(101) surface of α-cristobalite SiO2 with 4.9 Q³ silanols/nm², band of the O-H stretch of hydrogen-bonded OH bonded to Si (one mode per cell) at the reacting site after the step Ta-O-H* + HfCl4 → Ta-O-HfCl3* + HCl (earlier: TaCl5 binds at O-H and loses Cl as HCl, then H2O replaces the grafted group's Cl with OH, releasing HCl (four times)), cell area 1.6 nm² | DFT-PBEsol (remark: not checked against measurements; the product may have lower forms; rough, from few k-points) | sum of the two in-plane components of the infrared intensity per cell 950 km/mol